WC run on titanium niobium silicide (TiNbSi4) (P21/m, No. 11) finished: enthalpy of formation = -0.56 eV atom⁻¹
DFT-PBE run on Si2CGe (P3m1, No. 156) finished: lattice parameter a = 3.469 Å, unit cell dimension c = 5.976 Å, density = 3.755 g/cc, average nearest-neighbor distance = 2.053 Å, shortest interatomic contact = 1.924 Å
PET-OMat-S (machine-learned potential) run on ordered In2S2Te0.5Se0.5 (P1, No. 1) finished: polycrystalline shear wave velocity = 1.714 km s⁻¹, Debye temperature derived from elastic moduli = 196.3 K
SevenNet-l3i5+D3(BJ) (machine-learned potential) run on ordered In0.5Al0.5Bi (P-4m2, No. 115), Ga_Al, 1 out of 8 finished: energy of substitution = -0.16 eV
optB88-vdW run on Sn2SSeTe2 (P3m1), Bi substituting for Te (site 1 of 2), 1 in 8 finished: D(E) averaged from about 0.4 eV below to about 0.4 eV above EF = 0.366 states/eV per atom
DFT-PBEsol run on cooperite (PtS), neutral V_Pt, -0.75% biaxial strain in the (001) plane, 32-atom supercell finished: mean outward NN displacement Δr around the defect = -0.021 Å, displacement d_max of the most displaced host atom = 0.179 Å
MACE-MPA-0 (machine-learned potential) run on barium zirconium aluminum silicide (BaZrAl4Si4) (P2/m, No. 10) finished: B0 = 71 GPa
rev-vdW-DF2 run on tin vanadium oxide (Sn3V2O8) (C2, No. 5) finished: lowest zone-center optical phonon frequency (negative if imaginary) = 25.93 cm⁻¹
DFT-PBE run on In, (001) surface slab, thickness of about 13 Å, with substitution of the outermost In by Ag (remark: doubtful) finished: D(E) averaged from about 0.2 eV below to about 0.2 eV above EF = 0.350 states/eV per atom
PET-OMAD-S (machine-learned potential) run on ordered In0.5Al0.5P (R3m, No. 160) finished: enthalpy of formation = -0.36 eV atom⁻¹
r²SCAN+D3(BJ) run on hcp Cs, (0001) face, 17.6-Å-thick slab (remark: doubtful: it includes the strain energy of another functional's geometry) finished: surface energy per unit area = 0.08 J/m2
MEAM (force field) run on Fe5Co2 intermetallic (C2/m, No. 12) finished: B0 = 192 GPa
DFT-PBE run on CrBr3 (R-3), sheet, 3 layers finished: ionisation energy = 6.17 eV
DFT-PBE run on SrAl4 intermetallic (I4/mmm, No. 139), Ge_Al (5-fold site), dopant: Ge, 12.5% finished: D(E) averaged from about 0.4 eV below to about 0.4 eV above EF = 0.353 states/eV per atom
DFT-PBEsol run on yttrium scandium aluminum nitride (YScAl4N6) (Cm, No. 8), O_N (site 2 of 4), 1 out of 18 finished: lattice parameter a = 5.695 Å, cell parameter along the b axis = 10.05 Å, unit cell dimension c = 4.990 Å, average distance from the dopant site to its 4 nearest neighbors = 1.991 Å, relative variation of the volume per atom = -0.390 %
DFT-PBE run on ZnWO4 (P2/c) finished: computed width of the largest electronic gap close to EF = 2.883 eV, computed gap between the highest occupied and lowest unoccupied levels = 2.883 eV